DFT results

Task: estimate the DFT (r2SCAN) result for an O vacancy next to 2 substitutional N on 2 neighboring O sites, near the interface of amorphous HfO$_2$ on amorphous InGaZn$_4$O$_7$ (0.6 Å into the amorphous InGaZn4O7 from interface 1) (remark: one site in one model; one charge is only metastable; includes a wider rearrangement of the stack; the same calculation in HSE06 missed its lab check).
Answer: ε(0/-2) − E$_{VBM}$, a-InGaZn$_4$O$_7$ 2.80 eV

Q: What does HISS give for V_O + S near the interface of a-Al$_2$O$_3$ on a-InGaZn$_4$O$_7$ (0.1 Å into the amorphous Al2O3 from interface 1) (remark: one site in one model; the defect moves or rebonds away from this site; includes a wider rearrangement of the stack; its depth differs with its charge; the same calculation in HSE06 missed its lab check)?
A: The ε(+2/0) − E$_{VBM}$, a-InGaZn$_4$O$_7$ is 1.98 eV.